compound  symmetry  system  experiment  method  remark  result
Cu2NiMn3O8  P4332  -  -  DFT-r2SCAN  -  ΔE_f -1.63 eV/atom
B2 CoGa  Pm-3m  -  formation enthalpy = -71 kJ/mol, or -0.37 eV/atom (B2)  DFT-PBEsol  -  ΔE_f -0.33 eV/atom
CdHgOSe  Pca2₁, #29  -  -  DFT-HSE06  -  calculated smallest direct gap 0.34 eV
NiO₄V  C2/m, #12  -  -  r²SCANh  the magnetic order is undecided  total magnetic moment per atom 0.17 μB per atom
Cu2ZnSnS4  Pc  -  -  r²SCAN+rVV10  -  total magnetic moment per atom 0.00 μB per atom
rocksalt GaN  Fm3̄m, #225  -  GaN (wurtzite, P63mc): density = 6.15 g/cm³ (300 K), cohesive energy = 4.48 eV per atom  DFT-r2SCAN  -  theoretical density 7.42 g/cm^3; energy above the convex hull of competing phases 475 meV per atom; E_coh 3.99 eV/atom
CsYCdSe3  Cmcm  (130) surface  -  r²SCAN+rVV10  -  surface formation energy 0.44 J/m2
SeTe₄Zn₅  P3m1, #156  -  -  r²SCAN+rVV10  -  theoretical density 5.64 g/cm^3; energy above the convex hull of competing phases 23 meV per atom; E_coh 2.68 eV/atom
spinel CuIn₅S₈  -  -  -  DFT-r2SCAN  -  r2SCAN high-frequency relative permittivity 7.43
In₂SSe₂  I4₁md, #109  F interstitial (Fᵢ)  -  r²SCAN+rVV10  may include the filling of a band  single-atom fluorine binding energy in the host 2.24 eV
Ge₃LaRu(101)  I4mm, #107  -  -  DFT-r2SCAN  -  surface formation energy 1.29 J/m2
Bi₂FeY₆(101̄0)  P6̄2m, #189  -  -  DFT-r2SCAN  -  surface formation energy 0.83 J/m2